rev-vdW-DF2 predicts that the (001) ZrCrB surface (#129) (20.1 Å thin film) (remark: doubtful: it includes the strain energy of another functional's geometry) has a surface formation energy of 1.99 J/m2.
MS-PBEl predicts that the (112̄0) Au₂Sb surface (#194) (4.2 Å thin film) (remark: doubtful: it includes the strain energy of another functional's geometry) has a surface formation energy of 0.39 J/m2.
vdW-DF-cx predicts that the (110) NbPt₂ surface (#139) (11.9 Å thin film) (remark: doubtful: it includes the strain energy of another functional's geometry) has a surface formation energy of 2.25 J/m2.
r2SCAN meta-GGA gives the (100) PtPd₃ surface (#139) (3.9 Å thin film) a surface formation energy of 1.80 J/m2.
HSE06 hybrid DFT gives the (11-20) surface of FeCoNi2 (P-3m1) (4.9 Å film) (remark: doubtful: it includes the strain energy of another functional's geometry) a surface formation energy of 1.59 J/m2.
PET-OMat-S (machine-learned potential) gives the (100) CuInS₂ surface (#62) (12.8 Å thin film) a surface formation energy of 0.22 J/m2.
DFT (PBEsol) predicts that the (100) Co₄Ni₃ surface (#71) (3.6 Å thin film) has a surface formation energy of 2.83 J/m2.
DFT (PBEsol) gives the (010) surface of Zr2CoS4 (Cm) (5.4 Å film) a surface formation energy of 1.15 J/m2.
MS-B86bl predicts that the (112̄0) InAl₂PSb₂ surface (#156) (8.5 Å thin film) (remark: doubtful: it includes the strain energy of another functional's geometry) has a surface formation energy of 0.37 J/m2.
rev-vdW-DF2 predicts that the (100) YPd₂Sn₂ surface (#129) (4.4 Å thin film) (remark: doubtful: it includes the strain energy of another functional's geometry) has a surface formation energy of 0.94 J/m2.
DFT (PBEsol) predicts that the (101) surface of VCo3Ga2 (P4/mmm) (10.4 Å film) has a surface formation energy of 2.50 J/m2.
r2SCAN meta-GGA predicts that the (10-10) surface of BaMnP2Se8 (P-3) (15.8 Å film) has a surface formation energy of 0.15 J/m2.
DFT-LDA predicts that the (112̄0) LaIrZn surface (#187) (4.3 Å thin film) (remark: doubtful: it includes the strain energy of another functional's geometry) has a surface formation energy of 1.03 J/m2.
PET-OMAD-S (machine-learned potential) gives the (100) Nb₃Si₂ surface (#127) (13.4 Å thin film) a surface formation energy of 2.57 J/m2.
r2SCAN meta-GGA predicts that the (100) surface of LaSc2Ga2 (I4/mmm) (8.8 Å film) has a surface formation energy of 1.28 J/m2.
HSE06 hybrid DFT predicts that the (101̄1) NiSn surface (#191) (5.2 Å thin film) (remark: doubtful: it includes the strain energy of another functional's geometry) has a surface formation energy of 1.12 J/m2.
DFT-LDA gives the (100) ScZr₂Zn₅ surface (#139) (11.1 Å thin film) (remark: doubtful: it includes the strain energy of another functional's geometry) a surface formation energy of 1.99 J/m2.
PET-OMAD-S (machine-learned potential) predicts that the (010) surface of AgCuAu2Sn2 (Cmme) (13.3 Å film) has a surface formation energy of 0.69 J/m2.
r2SCAN+rVV10 predicts that the (010) Sc₂Ni₂Zn surface (#71) (5.1 Å thin film) has a surface formation energy of 2.06 J/m2.
WC gives the (11-20) surface of Zr4InC2S (P-6m2) (5.0 Å film) (remark: doubtful: it includes the strain energy of another functional's geometry) a surface formation energy of 2.33 J/m2.
PET-OMAD-S (machine-learned potential) predicts that the (101) Ba₃Mg₂ surface (#123) (16.8 Å thin film) has a surface formation energy of 0.37 J/m2.
HSE06 hybrid DFT gives the (001) LaBi₂Sb₂ surface (#63) (9.5 Å thin film) (remark: doubtful: it includes the strain energy of another functional's geometry) a surface formation energy of 0.28 J/m2.
PET-MAD-S 1.6 (machine-learned potential) predicts that the (110) Zr₄PdAu surface (#123) (7.0 Å thin film) has a surface formation energy of 1.85 J/m2.
r2SCAN meta-GGA predicts that the (010) ordered GaP₀.₆Sb₀.₄ surface (#44) (10.1 Å thin film) has a surface formation energy of 0.57 J/m2.